Formula & Space group & Case & Functional & Result \\
\hline
Tl$_{6}$Al$_{2}$Ga$_{4}$S$_{3}$Se$_{9}$ & Cm, #8 & - & PBE+D3(BJ) & density 6.070 g/cm^3; mean nearest-neighbor separation 2.552 Å; lattice parameter a 6.743 Å; lattice constant b 11.68 Å; unit-cell parameter c 16.44 Å; conventional unit cell angle β 90.01 deg \\
Ag2NiSn & P4/nmm & (100) surface, 4.2 Å film & PBEsol & surface energy γ 1.12 J m-2 \\
MgZn3O4 & R3m & (11-20) surface, 8.1 Å film & PBEsol & surface energy γ 1.13 J m-2 \\
InGa$_{3}$S$_{4}$ & - & free-standing 2D crystal & MS2 & calculated bandgap 2.55 eV \\